{"formula": "CCHCHCCO on Rh(211)", "xc": "rev-vdW-DF2", "nearest surface Rh distance from adsorbate C [Å]": 1.99, "r_max(C–C), adsorbate-internal bonds [Å]": 1.48, "carbon–hydrogen bond length in the adsorbate [Å]": 1.10, "carbon–oxygen bond length in the adsorbate [Å]": 1.22}
{"formula": "MnBr(CO)3 → Mn(CO)3 + Br (gas phase)", "xc": "PBE0-D3(BJ)//ωB97X-D3(BJ)", "remark": "not checked against measurements", "dissociation energy at 0 K [eV]": 3.37}
{"formula": "amorphous 2:1:1 indium-gallium-zinc oxide", "case": "O atom (bonded to 2 In and 1 Zn; to 3 In and 1 Zn without the defect; 3.07 Å from the defect) at an O vacancy holding two H (charge 0; as two H on metals; the missing O was bonded to 4 In; nearest metals In at 1.9 Å, In at 2.4 Å, In at 2.6 Å, In at 3.5 Å and In at 3.6 Å)", "xc": "r2SCAN", "remark": "such values missed their lab check; a learned potential made the glass; includes a lasting rearrangement of the glass; the sign means little, as η is near 1", "¹⁷O quadrupole coupling constant (C_Q) [MHz]": -2.78, "EFG tensor asymmetry": 0.94}
{"formula": "cubic GaSb", "case": "substitutional carbon impurity at the antimony site (C_{Sb}), defect charge -1, concentration 1e20 cm⁻³, carrier-phonon scattering not included", "xc": "PBEsol (partly with r2SCAN force constants) + T-matrix and Boltzmann transport", "remark": "the same calculation in r2SCAN missed its lab check on dopants that give free carriers; the defect's scattering is probably a little low; the host's gap nearly or wholly closes in this functional", "average phonon-defect scattering rate at 0.5 THz due to force-constant changes only [ns⁻¹]": 0.026, "average phonon-defect scattering rate at 1 THz due to force-constant changes only [ns⁻¹]": 1.1, "average phonon-defect scattering rate at 1.5 THz due to force-constant changes only [ns⁻¹]": 32, "average phonon-defect scattering rate at 2 THz due to force-constant changes only [ns⁻¹]": 87, "average phonon-defect scattering rate at 3 THz due to force-constant changes only [ns⁻¹]": 7.5}
{"formula": "the aqueous cleavage of the Ge-O bond of Ge(OH)3-OSiH3 (a cluster model of SiGe's oxide) by water", "case": "3 further explicit waters, in pure water, associative path", "xc": "r2SCAN-D4/SMD//B3LYP-D4", "remark": "this method missed its lab check; the change with temperature is unreliable", "lg(k/s⁻¹) per bond from Eyring theory in pure H2O at 80 °C": 5.9, "lg(k/s⁻¹) per bond from Eyring theory in pure H2O at 160 °C": 5.5}
{"formula": "clean Si-terminated OsSi(100) surface (CsCl-type structure)", "case": "(1×1) slab", "xc": "r2SCAN", "remark": "not checked against measurements", "fraction of electron reflection that is interband": 0.05}
{"formula": "a-Al2O3 slab with 7.2 surface OH per nm²", "case": "bis(ethylcyclopentadienyl)ruthenium adsorbed on a full inhibitor layer of butylphosphonic acid (bound by BuPO3H2 + OH* → PC4H10O3* + H2O; 5.4 per nm²), 1.11 nm² supercell", "xc": "r2SCAN+rVV10", "remark": "not checked against measurements; one patch of a glass that a learned potential made; the reference layer relaxed to a lower form; the slab has a lower form", "adsorption energy for molecular (undissociated) adsorption, negative if favorable [eV]": -0.73}
{"formula": "amorphous In-Ga-Zn oxide (In:Ga:Zn = 3:1:2)", "case": "In atom (bonded to 6 O; 3.43 Å from the defect) at interstitial H (charge -1; as H on metal; nearest metals Ga at 1.8 Å, In at 1.8 Å, Zn at 2.9 Å, In at 3.0 Å and In at 3.3 Å)", "xc": "r2SCAN", "remark": "such values missed their lab check, which had only other elements; a learned potential made the glass; usually not the lowest form at this charge", "¹¹⁵In quadrupolar coupling constant C_Q [MHz]": -126, "EFG tensor asymmetry": 0.81}
{"formula": "Si(nPr)Cl3 adsorbed on 4H-SiC(0001), with one OH on each top Si atom", "case": "molecular adsorption, coverage 1.02 nm⁻²", "xc": "r2SCAN+rVV10", "remark": "an idealized termination", "d_min(Cl_ads···H_surf), nonbonded [Å]": 2.69}
{"formula": "Zn(C2H5)2(a) → Zn(C2H5)(a) + C2H5(a) on zinc-precovered molybdenum (110) at 14.3 Zn nm⁻²", "case": "surface cell area 1.12 nm²", "xc": "rev-vdW-DF2", "remark": "this method missed its lab check on clean surfaces' barriers", "forward activation barrier from the adsorbed reactant [eV]": 0.13, "TS energy vs. gas-phase reactant [eV]": -0.51, "TS energy shift, covered minus clean surface, gas-referenced [eV]": 1.14}
{"formula": "reaction of TiBr4 with H2O2 to form Ti(OOH)Br3 and HBr in the gas phase", "xc": "ωB97X-D3(BJ)", "length of the new titanium–oxygen bond in the first reaction product [Å]": 1.83, "Ti-O Mayer BO (bond formed, product 1)": 1.38, "Hirshfeld charge of Ti in the first product [e]": 0.36, "r(H–Br) for the bond formed in the second product [Å]": 1.42, "BO_Mayer(H–Br) of the new bond in product 2": 0.99}
{"formula": "gas-phase dissociative ionization e⁻ + BCl2(NEt2) → BCl(NEt2)⁺ + Cl + 2 e⁻", "xc": "PBE0-D3(BJ)//ωB97X-D3(BJ)", "remark": "not checked against measurements", "thermochemical threshold at 0 K [eV]": 11.26}